PBEsol predicts that Zr₄TiZn (Cmmm) has a cell volume per atom of 19.7 Å3/atom.